Compound & Space group & System & Theory & Remark & Result & measured \\
\hline
Hf2NbTiO8 & P-42m & - & DFT-r2SCAN & doubtful: the run may have ended in a false, metastable or unconverged electronic or spin state & DOS within ~0.4 eV of E$_{F}$ 0.334 states/eV per atom; maximum spin magnetic moment on a single atom 0.001 Bohr magnetons & - \\
GaAl$_{2}$NP$_{2}$ & P3m1 & - & PET-MAD-S 1.6 (machine-learned potential) & - & volume 17 Å3/atom & - \\
ordered Sr$_{0.5}$Ca$_{0.5}$SnO$_{3}$ & P4/mmm & - & DFT-PBE & - & lattice parameter a 4.086 Å; c lattice constant 8.170 Å; mass per unit volume 5.614 g/cm³; average nearest-neighbor distance 2.206 Å & - \\
Sn2Cu & I4/mmm & - & LAK & - & DOS within ~0.2 eV of E$_{F}$ 0.389 states/eV per atom & - \\
Y2O3 & P-3m1 & on the lattice of La2O3 & PBE+D3(BJ)-ATM & - & lowest ω$_{opt}$(Γ) (< 0 if imaginary) -78.49 cm⁻¹; average electronic part of the relative permittivity 4.452; n$_{∞}$ (orientational average) 2.110; birefringence n$_{∥}$ − n$_{⊥}$ relative to the optic axis -0.013 & unstrained Y2O3 (Ia-3): electronic permittivity = 3.64, refractive index = 1.92 (mean index) \\
ordered Sn$_{0.75}$Si$_{0.25}$ & P3m1 & - & DFT (LDA) & - & volume 30 Å3/atom & - \\
ordered Sn$_{0.2}$Ge$_{0.8}$Se$_{0.2}$Te$_{0.8}$ & Cm & +2% biaxial strain in the (010) plane, other dimensions held & HSE06@PBE & - & theoretical direct gap E$_{g}$,dir 0.812 eV & - \\
NaPb$_{3}$ & P4/mmm & - & WC & doubtful & DOS within ~0.2 eV of E$_{F}$ 0.521 states/eV per atom; Fermi velocity averaged over the Fermi surface 5.325 10⁵ m/s & - \\